First-principles data

Task: estimate the r2SCAN meta-GGA result for ScCu2Zn10 [Fmmm].
Answer: average Bader charge of Sc 1.55 e, average Bader charge of Cu -0.29 e and average Bader charge of Zn -0.10 e

Task: estimate the r2SCAN+rVV10 result for MgGeSb2 [I-42d].
Answer: V_zz at the Mg nucleus 0.67 ×10²¹ V/m², (V_xx − V_yy)/V_zz at the Mg site 0.00, magnitude of the Mg quadrupole coupling constant 3.24 MHz, highest nuclear quadrupole resonance frequency of magnesium 0.973 MHz, V_zz at the Ge nucleus 0.73 ×10²¹ V/m² and (V_xx − V_yy)/V_zz at the Ge site 0.00